formula & case & method & remark & result \\
\hline
OH-terminated amorphous SiO$_{2}$ (4.1 OH nm⁻²) & reaction O-[C2H6ClSi]* + Hf(NMe2)4 → O-Hf(NMe2)3* + [C2H6ClSi]NMe2 (Hf(NMe2)4 = tetrakis(dimethylamido)hafnium) at a full inhibitor layer of dichlorodimethylsilane (bound by SiMe2Cl2 + H* → SiC2H6Cl* + HCl; 2.8 per nm²), less one molecule per cell,, 1.45 nm² surface unit cell & rev-vdW-DF2//r²SCAN+rVV10 & not checked against measurements; from a constrained structure, not a true saddle; one patch of a glass that a learned potential made; the slab has a lower form; the true top may be higher & E$_{TS}$ relative to the separated reactants 0.20 eV; ΔE‡ (from the adsorbed state) 0.91 eV \\
OH-terminated amorphous Al$_{2}$O$_{3}$ (7.2 OH nm⁻²) & reaction O-H* + MoCl5 → O-MoCl4* + HCl at a full inhibitor layer of pivalic acid (bound by tBuCOOH + OH* → C5H9O2* + H2O; 3.6 per nm²), 1.11 nm² surface unit cell & rev-vdW-DF2//r²SCAN+rVV10 & not checked against measurements; from a constrained structure, not a true saddle; one patch of a glass that a learned potential made; the slab has a lower form & E$_{TS}$ relative to the separated reactants 4.23 eV; ΔE‡ (from the adsorbed state) 4.59 eV; E$_{TS}$(inhibited) − E$_{TS}$(uninhibited), each at its best site 5.24 eV \\
amorphous Si$_{3}$N$_{4}$ film surface with NH$_{2}$ and NH site densities of 4.3 and 4.3 nm⁻², respectively & reaction [C5HF6O2]* + MoO2Cl2 → Cl* + [C5HF6O2]MoO2Cl at a full inhibitor layer of hexafluoroacetylacetone (enol) (bound by Hhfac + NH2* → C5HO2F6* + NH3; 1.7 per nm²), 1.16 nm² surface unit cell & optB88-vdW//r²SCAN+rVV10 & not checked against measurements; its edge-sharing tetrahedra may be unusually reactive; one patch of a glass that a learned potential made; the slab has a lower form & E$_{TS}$ relative to the separated reactants 1.20 eV; ΔE‡ (from the adsorbed state) 1.73 eV; reaction energy from the separated reactants to the adsorbed products -0.03 eV; reaction energy from the separated reactants to the separated products 0.73 eV \\
clean (110) facet of W & reaction [C5H7O2]* + Mo(NtBu)2(NMe2)2 → NMe2* + [C5H7O2]Mo(NtBu)2(NMe2)* (Mo(NtBu)2(NMe2)2 = bis(tert-butylimido)bis(dimethylamido)molybdenum) at a full inhibitor layer of acetylacetone (enol) (bound by Hacac → C5H7O2* + ½ H2; 2.7 per nm²), 1.48 nm² surface unit cell & optB88-vdW//r²SCAN+rVV10 & not checked against measurements; a higher saddle may lie on the way & E$_{TS}$ relative to the separated reactants 2.85 eV; ΔE‡ (from the adsorbed state) 3.93 eV \\
OH-terminated amorphous HfO$_{2}$ (6.7 OH nm⁻²) & reaction O-[C5H13O2Si]* + MoO2Cl2 → O-MoOCl2(O[C5H13O2Si])* at a full inhibitor layer of trimethoxy(propyl)silane (bound by Si(nPr)(OMe)3 + H* → SiC5H13O2* + CH4O; 2.5 per nm²), 1.19 nm² surface unit cell & HSE06-D3(BJ)//r²SCAN+rVV10 & not checked against measurements; an unconfirmed saddle; one patch of a glass that a learned potential made & E$_{TS}$ relative to the separated reactants 0.68 eV; ΔE‡ (from the adsorbed state) 1.17 eV \\
clean (111) facet of Cu & reaction Ru(EtCp)2 → C14H17Ru* + H* (by C-H scission; Ru(EtCp)2 = bis(ethylcyclopentadienyl)ruthenium) at a full inhibitor layer of ethanethiol (bound by EtSH → C2H5S* + ½ H2; 6.1 per nm²), less one molecule per cell,, 1.48 nm² surface unit cell & rev-vdW-DF2//r²SCAN+rVV10 & not checked against measurements & E$_{TS}$ relative to the separated reactants 1.03 eV; ΔE‡ (from the adsorbed state) 1.71 eV; E$_{TS}$(inhibited) − E$_{TS}$(uninhibited), each at its best site 0.69 eV; reaction energy from the separated reactants to the adsorbed products 0.56 eV \\
OH-terminated a-WO$_{3}$ (4.1 OH/nm²) as a model for tungsten native oxide & reaction O-H* + Ru(tmm)(CO)3 → O-Ru(CO)3(tmm·H)* (Ru(tmm)(CO)3 = tricarbonyl(trimethylenemethane)ruthenium) at a full inhibitor layer of butylphosphonic acid (bound by BuPO3H2 + OH* → PC4H10O3* + H2O; 1.4 per nm²), 1.46 nm² surface unit cell & rev-vdW-DF2//r²SCAN+rVV10 & not checked against measurements; one patch of a glass that a learned potential made & E$_{TS}$ relative to the separated reactants 0.16 eV; ΔE‡ (from the adsorbed state) 0.79 eV; E$_{TS}$(inhibited) − E$_{TS}$(uninhibited), each at its best site -0.19 eV; reaction energy from the separated reactants to the adsorbed products -0.71 eV \\
O-covered TiN(111) (1 ML O in the sites the next N layer would occupy), 1/3 of the O carrying H & reaction O-H* + Hf(NO3)4 → O-Hf(NO3)3* + HNO3, 0.93 nm² surface unit cell & RPBE//r²SCAN+rVV10 & r2SCAN+rVV10 missed its lab check on barriers; a lower path may exist & E$_{TS}$ relative to the separated reactants 1.76 eV \\
non-crystalline SiC hydrogenated to 42 at.% H (cell formula Si$_{40}$C$_{44}$H$_{60}$) & reaction Si-H + HCl → Si-Cl + H2 of one molecule with one Si-H bond, one 1.48 Å bond sampled as typical, leaving H initially bonded to 1 Si, attacked Si lying 1.48 Å from its H neighbour and 1.85, 1.87 and 1.89 Å from its three C neighbours & r²SCAN on r²SCAN+rVV10 geometries & barely checked against measurements; the glass is a bond-switching model; probably about 0.2 eV too low, to judge by coupled cluster on molecules & reaction barrier measured from the free molecule and the empty glass 2.00 eV; activation energy E$_{a}$ from the lowest-energy pre-reaction state at the bond 1.66 eV \\
amorphous SiCN:H with a hydrogen content of 39 at.% (simulation cell Si$_{36}$N$_{22}$C$_{28}$H$_{54}$) & reaction Si-C + NH3 → Si-NH2 + H-C of one molecule with one Si-C bond, lowest value found among bonds of this type & r²SCAN+rVV10 & barely checked against measurements; the glass is a bond-switching model; probably about 0.2 eV too low, to judge by coupled cluster on molecules & reaction barrier measured from the free molecule and the empty glass 0.50 eV \\
bare Ru(0001) & reaction HfCl4 → HfCl3* + Cl* at a full inhibitor layer of 1-hexyne (bound by BuCCH → C6H9* + ½ H2; 6.3 per nm²), less one molecule per cell,, 1.57 nm² cell & rev-vdW-DF2//r²SCAN+rVV10 & not checked against measurements; from a constrained structure, not a true saddle; the top may be a constrained point on the way into the layer & E$_{TS}$ relative to the separated reactants 1.03 eV; ΔE‡ (from the adsorbed state) 1.35 eV; E$_{TS}$(inhibited) − E$_{TS}$(uninhibited), each at its best site 3.36 eV \\
non-crystalline SiBCN with 8 atom % H (represented by Si$_{28}$B$_{24}$N$_{54}$C$_{8}$H$_{10}$) & reaction B-C + NH3 → B-NH2 + H-C of one molecule with one B-C bond, attack at B bearing 1 N and 2 C, at one 1.72 Å bond selected for a low-energy TS, leaving C attached to 4 B with its other bonds at 87°, 109° and 119° to this one & r²SCAN+rVV10 & barely checked against measurements; the glass is a bond-switching model; this glass's gap and easiest reactions may be those of defects; probably about 0.2 eV too low, to judge by coupled cluster on molecules & reaction barrier measured from the free molecule and the empty glass -0.25 eV; activation energy E$_{a}$ from the lowest-energy pre-reaction state at the bond 1.07 eV \\